Calculated properties

a-InGaZnO4 obtained at a quenching rate of 270 K ps⁻¹, O atom (bonded to 1 In and 3 Zn; 3.06 Å from the defect) at interstitial H (charge -1; as H on metal; nearest metals In at 1.9 Å, In at 1.9 Å, Zn at 2.9 Å, Ga at 3.1 Å and Zn at 3.7 Å) by LAK on r2SCAN geometries (remark: such values missed their lab check; a learned potential made the glass; usually not the lowest form at this charge; the sign means little, as η is near 1) -> ¹⁷O C_Q -3.10 MHz